W2VMoC4 (R3m), cell parameters taken from Ti2VMoC4
functional: DFT (LDA)
electronic DOS in a window of about ±0.2 eV centered on the Fermi energy: 0.550 states/eV per atom

Al2Te5 (I4/m)
functional: DFT-r2SCAN
density ρ: 4.941 g/cm³
⟨dNN⟩: 2.705 Å
cell length a: 8.203 Å
c: 6.912 Å
mean nearest-neighbour (NN) distance of aluminum for a coordination number of 4: 2.648 Å

V5Au (Cmmm)
functional: DFT-PBEsol
electronic DOS in a window of about ±0.2 eV centered on the Fermi energy: 0.942 states/eV per atom
polycrystalline shear modulus in the Voigt-Reuss-Hill approximation: 76.22 GPa
Hill Young's modulus EH: 203.2 GPa
isotropic Poisson ratio (VRH): 0.333
longitudinal sound speed in the polycrystalline material: 5.743 km s⁻¹
shear sound speed (polycrystalline): 2.873 km s⁻¹

Au2In2PdSb (R3m)
functional: HSE03
average volume per atom: 23 Å^3/atom

InGaSTe (P-3m1)
functional: HSE06+D3(BJ)
calculated direct gap Eg,dir: 0.505 eV
hole effective mass mh* harmonically averaged over directions: 0.259 m₀

CsMg4P3 (P4/mmm)
functional: DFT-PBEsol
remark: without LO-TO splitting
ω_max(Γ): 358 cm^-1

PdPt2Sb2 (R-3m)
functional: AM05
lowest zone-center optical phonon frequency (negative if imaginary): 73.30 cm^-1

Sc2BN3 (C2/m)
functional: DFT-HSE06
average volume per atom: 11 Å^3/atom

ZnCuO2 (P4/mmm)
functional: DFT (LDA)
remark: doubtful: it includes the strain energy of another functional's geometry
enthalpy of mixing ΔH_mix from the Fm-3m end members ZnO and CuO: 1.600 meV per atom

Zn4S3Se (Cm)
functional: DFT-r2SCAN
average volume per atom: 20 Å^3/atom

Co2AlGe (P4/mmm)
functional: HSE12s
net magnetic moment μ: 0.5 μB per atom

hcp Os
functional: DFT (LDA)
remark: doubtful
electronic DOS in a window of about ±0.4 eV centered on the Fermi energy: 0.547 states/eV per atom

B5N2P2As (I-4m2), -3% strain along [001], no Poisson relaxation
functional: TPSS
remark: doubtful: the gap is so narrow that the bands may be crossed or inverted
calculated direct gap Eg,dir: 0.088 eV

ZnPbF6 (R-3)
functional: DD-RSH-CAM
calculated E_gap: 7.5 eV

K2CdSnS4 (I-42m), at 6 gigapascals
functional: DFT-HSE06
calculated direct gap Eg,dir: 3.451 eV

Al2AsSb (Pmm2)
functional: DFT-PBEsol
remark: doubtful
direction-averaged optical dielectric constant: 11.14
static refractive index n(0) averaged over directions: 3.337

Sc3Al2N5 (I4/mmm)
functional: DFT-HSE06
remark: doubtful: it includes the strain energy of another functional's geometry
formation energy: -1.7 eV atom⁻¹

Ga6Se5S (P3m1)
functional: GW (G0W0 from HSE06)
calculated E_gap: 2.4 eV

Hg4OTe3 (P3m1)
functional: MACE-MPA-0 (machine-learned potential)
average volume per atom: 32 Å^3/atom

Na4BrCl3 (Amm2)
functional: DFT-HSE06
calculated E_gap: 5.6 eV

Cu2CdTiS4 (I-42m)
functional: MN15-L
calculated direct gap Eg,dir: 1.206 eV

K2AuAs (Cmcm)
functional: DFT-PBEsol
polycrystalline shear modulus in the Voigt-Reuss-Hill approximation: 11.02 GPa
Hill Young's modulus EH: 28.50 GPa
isotropic Poisson ratio (VRH): 0.293
longitudinal sound speed in the polycrystalline material: 2.728 km s⁻¹
shear sound speed (polycrystalline): 1.476 km s⁻¹

NbMoSi2 (Imm2)
functional: DFT-PBEsol
isotropic Poisson ratio (VRH): 0.324
longitudinal sound speed in the polycrystalline material: 6.628 km s⁻¹
shear sound speed (polycrystalline): 3.383 km s⁻¹
Debye temperature ΘD from the average sound velocity: 450.6 K

Ga3NAs2 (Imm2)
functional: optB88-vdW
electronic DOS in a window of about ±0.2 eV centered on the Fermi energy: 0.037 states/eV per atom